Simulation summary

- polar orthorhombic (Pca21) HfO2 with Ba on 3.12% of the cation sites and compensating vacancies on 1.56% of the O sites, (111) film at -3% biaxial strain, one quasi-random Hf31BaO63 cell: r2SCAN+rVV10 mean Born effective charge on Ba atoms 2.89 e, mean Born effective charge on Hf atoms 5.19 e, mean Born effective charge on O atoms -2.60 e
- barium-doped Hf0.5Zr0.5O2 in the polar Pca2_1 phase, Ba on 3.12% of cation sites with compensating V_O on 1.56% of O sites, (111) film, in-plane biaxial strain -1%, a single quasi-random Zr16Hf15BaO63 configuration: r2SCAN+rVV10 mean Born effective charge on Ba atoms 2.87 e, mean Born effective charge on Hf atoms 5.24 e, mean Born effective charge on Zr atoms 5.31 e, mean Born effective charge on O atoms -2.64 e
- monoclinic (P21/c) ZrO2 with Ba on 3.12% of the cation sites and compensating vacancies on 1.56% of the O sites, clamped to the polar phase's (001) plane at -2% biaxial strain, in its own lowest orientation, one quasi-random Zr31BaO63 cell: r2SCAN+rVV10 mean Born effective charge on Ba atoms 2.92 e, mean Born effective charge on Zr atoms 5.30 e, mean Born effective charge on O atoms -2.65 e